{"compound": "α-cristobalite SiO2(101) surface with 4.9 single silanol groups per nm²", "system": "B atom (in C6H19BHfN3O2; bonded to 2 O, and to O of the surface) of the adsorbed product of the step B-O-H* + Hf(NMe2)4 → B-O-Hf(NMe2)3* + HNMe2 (earlier: BCl3 binds at O-H and loses Cl as HCl, then H2O replaces the grafted group's Cl with OH, releasing HCl (twice)), at a coverage of 0.61/nm²", "method": "r²SCAN on r²SCAN+rVV10 geometries", "remark": "the product may have lower forms; less sure, as electrons probably drifted into a level that the hole pulls down", "Bader charge of B (with the core hole, counting its charge) [e]": 2.10, "adsorbate's gain of Bader electrons with the core hole (which overstates the charge transfer)": 0.43}